N on O's site in amorphous InGaZnO4 (at an O site originally bonded to Ga at 1.85 Å, Ga at 1.86 Å, Zn at 2.11 Å) was studied in DD-PBE0 (remark: a learned potential made the glass; not checked against measurements, and a related check on crystals missed; a single hole may be bound too weakly; one site in one model), where its acceptor level (0/−1) below E_c equals 1.23 eV and its acceptor level (0/−1) above E_v equals 2.10 eV.